We ran rSCAN on NbTaWMo (Pmmm) and found that its average volume per atom is 17 Å^3/atom.